Simulation summary

When LaAg2Si2 (I4/mmm) is calculated with GGA-PBEsol, the intrinsic (phonon-limited) resistivity along the easy transport direction at 300 K is 12.58 uOhm cm, the resistivity anisotropy ρ_max/ρ_min is 1.02, the phonon contribution to the electrical resistivity at 77 K (Ziman formula) is 1.85 uOhm cm, the temperature coefficient of the phonon-limited resistivity at 300 K is 0.37 % per K, the τ_Drude(300 K) is 19.9 fs and the PBEsol plasma energy is 4.39 eV.

We ran HSE06+D3 on chalcopyrite AgGaTe2 and found that its calculated energy gap is 1.38 eV. When AgGaTe2 (I-42d) is measured, the band gap is 1.32 eV (chalcopyrite, 298 K, direct).